Calculated properties

We ran r2SCAN with HSE06 band edges on interstitial Lu in fergusonite LuNbO4 (C2/c) and found that its ZPL energy for hole capture by the +2 charge state is 3.42 eV, its dFC (hole capture, initial charge state +2) is 0.50 eV, its mean phonon energy ħω for hole capture at q = +2 is 68 meV, its lower-bound Huang-Rhys factor for capture of a hole by the defect with charge +2 is 7.3, its classical hole capture barrier from the configuration coordinate diagram (initial charge +2) is 4.29 eV and its luminescence band maximum for radiative capture of a hole by the defect with charge +2 is 2.92 eV.